At the DFT (r2SCAN) level, a Mn-for-Ga substitution in ZB GaAs (net charge: -1, number of unpaired electrons: 5) shows a distance of the manganese atom from its nominal lattice position of 0.00 Å.